When hydrogen in an interstitial position (H_i) in hexagonal MgNi2 [No. 194] is calculated with r2SCAN, the binding energy Eb of one inserted H atom is 0.10 eV, the effective volume of one added hydrogen atom is 4.0 Å³ and the change in total magnetic moment of the cell on adding one H atom is -0.58 μB.

We ran r2SCAN on hydrogen in an interstitial position (H_i) in tetragonal Ca3Pd13Sb2 [No. 123] and found that its binding energy Eb of one inserted H atom is 0.59 eV, its effective volume of one added hydrogen atom is 2.0 Å³ and its change in total magnetic moment of the cell on adding one H atom is 0.00 μB.

When hydrogen in an interstitial position (H_i) in orthorhombic YTh3Ni8 [No. 69] is calculated with r2SCAN, the binding energy Eb of one inserted H atom is 0.29 eV, the effective volume of one added hydrogen atom is 1.6 Å³ and the change in total magnetic moment of the cell on adding one H atom is 0.00 μB.

When hydrogen in an interstitial position (H_i) in tetragonal Li2BeSiTe4 [No. 82] is calculated with r2SCAN, the binding energy Eb of one inserted H atom is -0.98 eV, the effective volume of one added hydrogen atom is 22.4 Å³ and the change in total magnetic moment of the cell on adding one H atom is 1 μB.

We ran r2SCAN on hydrogen in an interstitial position (H_i) in orthorhombic CaPd6Tl [No. 51] and found that its binding energy Eb of one inserted H atom is 0.61 eV, its effective volume of one added hydrogen atom is 2.3 Å³ and its change in total magnetic moment of the cell on adding one H atom is 0.00 μB.

When hydrogen in an interstitial position (H_i) in monoclinic GdCo3 [No. 12] is calculated with r2SCAN, the binding energy Eb of one inserted H atom is 0.16 eV, the effective volume of one added hydrogen atom is 2.0 Å³ and the change in total magnetic moment of the cell on adding one H atom is 0.55 μB.

When hydrogen in an interstitial position (H_i) in orthorhombic Ni3Al2Si [No. 65] is calculated with r2SCAN, the binding energy Eb of one inserted H atom is -0.77 eV, the effective volume of one added hydrogen atom is 3.0 Å³ and the change in total magnetic moment of the cell on adding one H atom is 0.00 μB.

We ran r2SCAN on hydrogen in an interstitial position (H_i) in tetragonal SmPd2Si2 [No. 139] (remark: 4f moments left out) and found that its binding energy Eb of one inserted H atom is -0.49 eV, its effective volume of one added hydrogen atom is 3.0 Å³ and its change in total magnetic moment of the cell on adding one H atom is 0.00 μB.

When interstitial H in Y2ScNi2 [R-3] is calculated with r2SCAN, the binding energy Eb of one inserted H atom is 0.98 eV, the effective volume of one added hydrogen atom is -2.3 Å³ and the change in total magnetic moment of the cell on adding one H atom is 0.00 μB.

When interstitial H in Hf2NiGa8 [P4/mmm] is calculated with r2SCAN, the binding energy Eb of one inserted H atom is -0.68 eV, the effective volume of one added hydrogen atom is 2.3 Å³ and the change in total magnetic moment of the cell on adding one H atom is 0.00 μB.

We ran PBEsol on interstitial H in Os3IrB4 [P-6m2] and found that its binding energy Eb of one inserted H atom is -1.27 eV, its effective volume of one added hydrogen atom is 3.1 Å³ and its change in total magnetic moment of the cell on adding one H atom is 0.00 μB.

We ran r2SCAN on hydrogen in an interstitial position (H_i) in monoclinic YCo3 [No. 12] and found that its binding energy Eb of one inserted H atom is 0.18 eV, its effective volume of one added hydrogen atom is 0.8 Å³ and its change in total magnetic moment of the cell on adding one H atom is -0.45 μB.